Within PBEsol, Sr2Li2MgO2Se2 [I4/mmm] is found to have an average electron effective mass of 0.39 m_e.